Calculations on ordered Sc0.4In0.4Ga0.2N in R3m, #160 with PBEsol yield an electron effective mass of 0.36 m0. With GFN1-xTB (tight binding), we obtain for ordered Hf0.25Ti0.75O2 in Immm, #71 (ε = +1.6% along [100], all other strain components zero) (remark: doubtful) an electron effective mass of 1.38 m0. Calculations on AgAlBa2O4 in P4/mmm, #123 with mBJ yield an electron effective mass of 0.64 m0. With mBJ, we obtain for ordered Ga0.2Al0.8N in I4/m, #87 (ε = -4.5% along [100], all other strain components zero) an electron effective mass of 0.43 m0.